First-principles data

At the AFQMC on cohesion (with the RPA's size correction) level, Ag3AuS2 (space group R-3m) shows an AFQMC cohesive energy of 3.07 eV per atom and a proportion of the cohesion energy arising from correlation effects of 52 %.
At the AFQMC on cohesion (with the RPA's size correction) level, GaGeAs (space group Imm2) shows an AFQMC cohesive energy of 3.54 eV per atom and a proportion of the cohesion energy arising from correlation effects of 49 %.
At the AFQMC on cohesion (with the RPA's size correction) level, Ag2CdBr4 (space group Cmmm) shows an AFQMC cohesive energy of 2.52 eV per atom and a proportion of the cohesion energy arising from correlation effects of 39.7 %.
At the AFQMC on cohesion (with the RPA's size correction) level, Rb3TlF6 (space group I4/mmm) shows an AFQMC cohesive energy of 3.49 eV per atom and a proportion of the cohesion energy arising from correlation effects of 33.8 %.
According to AFQMC on cohesion (with the RPA's size correction), gamma-CuI (space group F-43m) has an AFQMC cohesive energy of 2.866 eV per atom and a proportion of the cohesion energy arising from correlation effects of 50 %. In the lab, it shows a cohesive energy of 2.65 eV per atom.
At the AFQMC on cohesion (with the RPA's size correction) level, LiAlSeS (space group Pmm2) shows an AFQMC cohesive energy of 4.08 eV per atom and a proportion of the cohesion energy arising from correlation effects of 31 %.
According to AFQMC on cohesion (with the RPA's size correction), FeSi-type RuSi has an AFQMC cohesive energy of 6.481 eV per atom and a proportion of the cohesion energy arising from correlation effects of 74 %.
According to AFQMC on cohesion (with the RPA's size correction), MgAl2GeN4 (space group I-42m) has an AFQMC cohesive energy of 5.17 eV per atom and a proportion of the cohesion energy arising from correlation effects of 39 %.
At the AFQMC on cohesion (with the RPA's size correction) level, BaZnOS (space group Cmcm) shows an AFQMC cohesive energy of 4.328 eV per atom and a proportion of the cohesion energy arising from correlation effects of 37 %.
At the AFQMC on cohesion (with the RPA's size correction) level, GePN3 (space group Cc) shows an AFQMC cohesive energy of 4.668 eV per atom and a proportion of the cohesion energy arising from correlation effects of 51 %.
At the AFQMC on cohesion (with the RPA's size correction) level, SiAsS (space group C2/m) shows an AFQMC cohesive energy of 3.973 eV per atom and a proportion of the cohesion energy arising from correlation effects of 48 %.
According to AFQMC on cohesion (with the RPA's size correction), BaBe2P2 (space group I4/mmm) has an AFQMC cohesive energy of 4.08 eV per atom and a proportion of the cohesion energy arising from correlation effects of 38 %.
At the AFQMC on cohesion (with the RPA's size correction) level, BaSrSiO4 (space group P21/m) shows an AFQMC cohesive energy of 6.02 eV per atom and a proportion of the cohesion energy arising from correlation effects of 32 %.
According to AFQMC on cohesion (with the RPA's size correction), BaSiN2 (space group Cmce) has an AFQMC cohesive energy of 5.44 eV per atom and a proportion of the cohesion energy arising from correlation effects of 41 %.
According to AFQMC on cohesion (with the RPA's size correction), rock-salt CaPo has an AFQMC cohesive energy of 3.772 eV per atom and a proportion of the cohesion energy arising from correlation effects of 33 %.
According to AFQMC on cohesion (with the RPA's size correction), SrSi6N8 (space group Imm2) has an AFQMC cohesive energy of 5.90 eV per atom and a proportion of the cohesion energy arising from correlation effects of 36.8 %.